| compound | space group | case | method | remark | result |
|---|---|---|---|---|---|
| HfSn₂S₃Se₃ | - | nanosheet | DFT-PBE | - | average electron effective mass 0.35 m_e |
| tetragonal Mg₆AuPd | P4/mmm | - | EAM (force field) | - | VRH shear modulus G 22.29 GPa; Young's modulus (Voigt–Reuss–Hill average) 58.99 GPa; C11 69.88 GPa; C12 48.46 GPa; C13 48.48 GPa; C33 69.50 GPa |
| tetragonal NiAgIr₂ | P4mm | - | DFT-PBE | - | electronic density of states near the Fermi level (within about 0.2 eV) 1.090 states/eV per atom; mean Fermi speed 2.875 10⁵ m/s; isotropically averaged Drude plasma energy 4.784 eV; in-plane Drude plasma frequency 4.956 eV; Drude ħω_p (c-axis component) 4.419 eV; mean ρ0 × λ over crystal directions 7.659 10⁻¹⁶ Ω m² |
| trigonal ordered Mg₀.₅Zn₀.₅Se | P3m1 | ε_[0001] = +0.75%, uniaxial | HSE06@PBE | - | computed smallest valence-to-conduction band gap at the same k-point 2.636 eV |
| δ′-niobium nitride | P6₃/mmc | (112̄0) biaxial strain, ε = -1% | DFT-PBE | - | density of states at the Fermi level 0.195 states/eV per atom; mean Fermi speed 4.749 10⁵ m/s; strain energy per atom 4.524 meV per atom; mean in-plane stress (negative in compression) -6.680 GPa |
| tetragonal ordered PbHf₀.₅Ti₀.₅O₃ | P4mm | (100) biaxial strain, ε = -0.75% | DFT-PBE | without LO-TO splitting | top zone-centre optical mode 754 cm^-1 |
| orthorhombic TaWMo | Amm2 | - | DFT-PBEsol | - | electronic density of states near the Fermi level (within about 0.2 eV) 0.461 states/eV per atom |
| trigonal Hf₃TaNb₂C₆ | P3̄m1 | (112̄0) biaxial strain, ε = +2.4% | PET-MAD-S 1.6 (machine-learned potential) | - | strain energy per atom 21.43 meV per atom; mean in-plane stress (negative in compression) 11.72 GPa |